DFT results

r²SCAN+rVV10 run on C8H12N6NiO2S2 [P21/c] finished: electrons per atom (filled shells, N 2p) = 3.8, band centre from the valence band top (filled shells, N 2p) = -4.08 eV, electrons per atom (filled shells, H 1s) = 0.6, band centre from the valence band top (filled shells, H 1s) = -5.53 eV, electrons per atom (filled shells, S 3p) = 2.7, band centre from the valence band top (filled shells, S 3p) = -4.73 eV
r²SCAN run on Mg5Ga2Sn [I4/mcm] finished: electrons per atom (filled shells, Ga 4s) = 1.6, band centre from the Fermi level (filled shells, Ga 4s) = -6.38 eV, electrons per atom (filled shells, Ga 4p) = 3.4, band centre from the Fermi level (filled shells, Ga 4p) = -2.71 eV, electrons per atom (filled shells, Sn 5s) = 1.8, band centre from the Fermi level (filled shells, Sn 5s) = -7.70 eV
r²SCAN run on Sr2Pd4Ge3Bi [P-4m2] finished: electrons per atom (filled shells, Bi 6s) = 1.7, band centre from the Fermi level (filled shells, Bi 6s) = -11.30 eV, electrons per atom (filled shells, Bi 6p) = 3.4, band centre from the Fermi level (filled shells, Bi 6p) = -3.29 eV
r²SCAN+U run on BaCuFeF7 [Cc] finished: electrons per atom (filled shells, F 2p) = 5.7, band centre from the valence band top (filled shells, F 2p) = -2.99 eV
r²SCAN run on MgPdF4 [Cmmm] finished: electrons per atom (filled shells, Pd 4d) = 8.3, band centre from the valence band top (filled shells, Pd 4d) = -1.58 eV, electrons per atom (filled shells, F 2p) = 5.7, band centre from the valence band top (filled shells, F 2p) = -3.86 eV
r²SCAN run on Sc4Fe3Al16 [P4/mmm] finished: electrons per atom (filled shells, Sc 3d) = 2.1, band centre from the Fermi level (filled shells, Sc 3d) = -2.05 eV, electrons per atom (filled shells, Fe 3d) = 7.1, band centre from the Fermi level (filled shells, Fe 3d) = -2.07 eV, electrons per atom (filled shells, Al 3p) = 2.2, band centre from the Fermi level (filled shells, Al 3p) = -3.45 eV
r²SCAN+rVV10 run on NbRuTe [R-3m] finished: electrons per atom (filled shells, Te 5p) = 4.2, band centre from the Fermi level (filled shells, Te 5p) = -3.69 eV
r²SCAN+rVV10 run on CdBr2·2H2O [C2/m] finished: electrons per atom (filled shells, Cd 4d) = 10, band centre from the valence band top (filled shells, Cd 4d) = -6.74 eV, electrons per atom (filled shells, O 2p) = 5.1, band centre from the valence band top (filled shells, O 2p) = -4.38 eV, electrons per atom (filled shells, H 1s) = 0.4, band centre from the valence band top (filled shells, H 1s) = -7.31 eV
r²SCAN run on Zn2In2Ga [P4/mbm] finished: electrons per atom (filled shells, Zn 3d) = 10, band centre from the Fermi level (filled shells, Zn 3d) = -7.77 eV, electrons per atom (filled shells, In 5s) = 1.5, band centre from the Fermi level (filled shells, In 5s) = -4.77 eV, electrons per atom (filled shells, In 5p) = 2.1, band centre from the Fermi level (filled shells, In 5p) = -3.88 eV
r²SCAN run on Mg2RuGa3 [Cmcm] finished: electrons per atom (filled shells, Ru 4d) = 7.7, band centre from the Fermi level (filled shells, Ru 4d) = -2.50 eV, electrons per atom (filled shells, Ga 4s) = 1.1, band centre from the Fermi level (filled shells, Ga 4s) = -7.19 eV, electrons per atom (filled shells, Ga 4p) = 2.6, band centre from the Fermi level (filled shells, Ga 4p) = -4.00 eV
r²SCAN+rVV10 run on Li3CeY2Te6 [C2/m] finished: electrons per atom (filled shells, Te 5p) = 4.8, band centre from the valence band top (filled shells, Te 5p) = -2.44 eV
r²SCAN run on LaMg3In4 [P4/mmm] finished: electrons per atom (filled shells, In 5p) = 2.5, band centre from the Fermi level (filled shells, In 5p) = -2.59 eV